DFT results

Compound; Case; Theory; Remark; Result
amorphous mixed oxide of indium, gallium and zinc in the atomic proportions 1:3:6; "O atom (bonded to 1 Ga and 3 Zn; to 1 Ga and 2 Zn without the defect; 3.19 Å from the defect) at interstitial H (charge +1; as a hydroxyl; nearest metals Zn at 2.4 Å, Zn at 2.4 Å, Zn at 2.6 Å, Ga at 2.8 Å and Zn at 2.8 Å)"; HSE06 on r2SCAN geometries; "such values missed their lab check; a learned potential made the glass; includes a lasting rearrangement of the glass"; nuclear quadrupole coupling constant C_Q of ¹⁷O -3.29 MHz
amorphous mixed oxide of indium, gallium and zinc in the atomic proportions 3:1:1; "O atom (bonded to 1 In, 1 Ga and 1 Zn; to 2 In, 1 Ga and 1 Zn without the defect; 2.64 Å from the defect) at an O vacancy holding two H (charge 0; as two H on metals; the missing O was bonded to 2 In and 1 Ga; nearest metals In at 1.8 Å, Ga at 2.0 Å, In at 2.9 Å, Zn at 3.1 Å and In at 3.3 Å)"; LAK on r2SCAN geometries; "such values missed their lab check; a learned potential made the glass; includes a lasting rearrangement of the glass"; nuclear quadrupole coupling constant C_Q of ¹⁷O 5.04 MHz
amorphous mixed oxide of indium, gallium and zinc in the atomic proportions 1:2:1; O atom (bonded to 3 Ga at 1.84 to 1.98 Å), defect-free, melt-quenched sample 5; HSE06 on r2SCAN geometries; "such values missed their lab check; a learned potential made the glass"; nuclear quadrupole coupling constant C_Q of ¹⁷O 5.88 MHz
amorphous In-Ga oxide (In:Ga = 1:2); "O atom (of a hydroxyl; neighbours In at 2.17 Å (which has 5 O), In at 2.19 Å (6 O); H at 0.979 Å; 0.98 Å from the defect) at an O vacancy holding two H (charge +2; as one H on metal and a hydroxyl; the missing O was bonded to 2 Ga; nearest metals Ga at 1.8 Å, Ga at 2.0 Å, Ga at 2.7 Å, In at 3.3 Å and In at 3.5 Å)"; DFT-r2SCAN; "such values missed their lab check; a learned potential made the glass; the sign means little, as η is near 1"; "nuclear quadrupole coupling constant C_Q of ¹⁷O -5.18 MHz; quadrupolar asymmetry 0.85"
amorphous Ga-Zn oxide (Ga:Zn = 1:5); O atom (bonded to 1 Ga and 3 Zn at 1.83 to 2.44 Å), defect-free, quenched sample 7; HSE06 on r2SCAN geometries; "such values missed their lab check; a learned potential made the glass"; nuclear quadrupole coupling constant C_Q of ¹⁷O 3.66 MHz
amorphous mixed oxide of indium, gallium and zinc in the atomic proportions 2:3:1; "O atom (bonded to 1 In, 1 Ga and 1 Zn; 2.79 Å from the defect) at an O vacancy holding one H (charge +1; as H on metal; the missing O was bonded to 3 In; nearest metals In at 2.0 Å, In at 2.1 Å, In at 2.4 Å, Ga at 3.1 Å and Zn at 3.3 Å)"; LAK on r2SCAN geometries; "such values missed their lab check; a learned potential made the glass"; nuclear quadrupole coupling constant C_Q of ¹⁷O 4.82 MHz
amorphous indium zinc oxide with an atomic In:Zn ratio of 1:1; "O atom (bonded to 2 In and 2 Zn; 2.96 Å from the defect) at an O vacancy holding one H (charge +1; as H on metal; the missing O was bonded to 2 In and 2 Zn; nearest metals Zn at 1.9 Å, In at 2.1 Å, In at 2.2 Å, Zn at 2.3 Å and Zn at 3.0 Å)"; LAK on r2SCAN geometries; "such values missed their lab check; a learned potential made the glass; the sign means little, as η is near 1"; nuclear quadrupole coupling constant C_Q of ¹⁷O -3.18 MHz
amorphous mixed oxide of indium, gallium and zinc in the atomic proportions 1:1:4; "O atom (bonded to 1 In and 3 Zn; 3.04 Å from the defect) at an O vacancy with one H 2.9 Å away (charge -1; as H on metal; the missing O was bonded to 4 Zn; the metals nearest to the vacant site are Zn at 1.1 Å, Zn at 1.6 Å, Zn at 2.2 Å, Zn at 3.2 Å and Zn at 3.3 Å)"; LAK on r2SCAN geometries; "such values missed their lab check; a learned potential made the glass; metals trap two of the electrons, and in HSE06 such forms are almost never as stable as charge +1; includes a lasting rearrangement of the glass"; nuclear quadrupole coupling constant C_Q of ¹⁷O 2.57 MHz